Calculated properties

Formula	Symmetry	System	Functional	Remark	Result
In2RuMg	Cmcm	-	HSE06 hybrid DFT	-	density of states within about 0.4 eV of the Fermi level 0.261 states/eV per atom
Pd4Ca2Ge3Si	C222	substitutional Hf on the Ca site, 1/6 substitution	HSE06 hybrid DFT	doubtful	substitution energy 1.06 eV
AgCu3	Imma	(001) surface, 7.4 Å film	HSE06 hybrid DFT	doubtful	density of states within about 0.2 eV of the Fermi level 0.294 states/eV per atom
InSrB2O6	R-3	substitutional Sn on the In site, 1/4 substitution	PET-OMat-S (machine-learned potential)	-	substitution energy -1.81 eV
B20 NiSi	-	substitutional Hf on the Ni site, 1/16 substitution	r²SCAN+rVV10	-	density of states within about 0.4 eV of the Fermi level 0.314 states/eV per atom
NiCo2Fe	R3m	(11-20) slab, 6.2 Å thin film	BLYP	-	net moment 1.69 μB/atom
Al4SnSiSe2	I-4	-	r²SCAN-L	-	energy of formation -0.32 eV/atom
In3Ag7	C2/m	(100) slab, 14.6 Å thin film	WC	-	work function 4.04 eV
NpLi2Na2O5	Cm	substitutional Pb on the Na site (site 1 of 2), 1/8 substitution	HSE06 hybrid DFT	doubtful	calculated widest gap near the Fermi level 1.314 eV
MgNiO2	Pmmm	Fe substituting for Ni, 1 in 8	r2SCAN meta-GGA	-	lattice constant a 2.961 Å; lattice constant b 2.957 Å; lattice constant c 4.189 Å; mean distance from the doped site to its 6 nearest neighbours 2.115 Å; change in volume per atom 0.703 %
Sc2PAs	R-3m	(11-20) slab, 9.4 Å thin film	HSE06 hybrid DFT	-	density of states within about 0.2 eV of the Fermi level 0.196 states/eV per atom
Zn4Sb3PI4	Cm	-	PBE0	-	onset of strong absorption (10 per μm) 3.113 eV; reflectance at 589 nm 24.10 %; refractive index at 589 nm 2.925; extinction coefficient at 589 nm 0.107; refractive index at 193 nm 2.003; extinction coefficient at 193 nm 2.098
BaMg3Ga2	C2/m	(110) surface, 8.8 Å film	DFT (PBEsol)	-	surface energy 0.89 J/m2
Mg5AgZn2	Fmmm	Cu substituting for Zn, 1 in 8	rVV10	-	density of states within about 0.4 eV of the Fermi level 0.320 states/eV per atom
ZnNiYSi2	I-4m2	-	MACE-MPA-0 (machine-learned potential)	-	elastic constant C44 79.39 GPa; Poisson's ratio (Hill average) 0.251; longitudinal speed of sound in a polycrystal 6.126 km/s; transverse speed of sound in a polycrystal 3.534 km/s; elastic Debye temperature 463.1 K
PuOBr	P4/nmm	-	optPBE-vdW	-	net moment 1.67 μB/atom
Ru4YLa	F-43m	substitutional Mn on the Ru site, 1/16 substitution	N12	doubtful	net spin moment of the cell 3.181 μB
TaSi2	P3212	substitutional Ag on the Si site, 1/18 substitution	DFT (PBEsol)	-	density of states within about 0.4 eV of the Fermi level 0.280 states/eV per atom
Cu2SiSeTe2	Cmc21	-	PET-OMAD-S (machine-learned potential)	-	shear modulus (Hill average) 24.85 GPa; Young's modulus (Hill average) 65.86 GPa; Poisson's ratio (Hill average) 0.325; longitudinal speed of sound in a polycrystal 4.097 km/s; transverse speed of sound in a polycrystal 2.086 km/s; elastic Debye temperature 242.2 K
SnIn	I41/amd	-	r2SCAN meta-GGA	-	volume 26.8 Å³/atom
ZnCd4STe4	R3m	(11-20) slab, 6.6 Å thin film	DFT (PBEsol)	-	surface energy 0.29 J/m2
In2PAs	P3m1	neutral vacant As site (site 3 of 4), supercell size: 48 atoms	HSE06 hybrid DFT	-	calculated gap between filled and empty levels 0.000 eV; largest spin moment on one atom 0.075 μB
TaTe4	P4/mcc	-	r2SCAN meta-GGA	-	calculated gap between filled and empty levels 0.000 eV
ZnSb2	P43212	(001) slab, 10.5 Å thin film	HSE06 hybrid DFT	-	calculated smallest direct gap 1.777 eV
CoRuHfSc	F-43m	(110) slab, 6.7 Å thin film	r2SCAN meta-GGA	-	surface energy 2.29 J/m2
Cs2Ga2As2O	C2/m	-	DFT (PBEsol)	-	bulk modulus 30 GPa
Bi4GaAl3S8	P-1	-	MACE-MPA-0 (machine-learned potential)	-	energy of formation -0.68 eV/atom
Ta2NbFe8Ga	P3m1	neutral Fe vacancy (site 3 of 4), 36-atom cell, from the pure elements	DFT (PBEsol)	doubtful: the cell isn't fully relaxed	defect formation energy 1.72 eV
HfPd6In	P4/mmm	-	HSE06 hybrid DFT	doubtful: the average over energy may be far from the value at the Fermi level itself, and can even change the other way	density of states within about 0.4 eV of the Fermi level 0.205 states/eV per atom
9R-BaGeO3	-	-	rigid-ion Morse (force field)	-	volume 13.2 Å³/atom
VInO4-I	-	-	r²SCAN+D3(BJ)	-	energy of formation -2.26 eV/atom
Co5Ge	Cmmm	neutral O interstitial, 36-atom cell, Co-rich	DFT (PBEsol)	-	defect formation energy 0.90 eV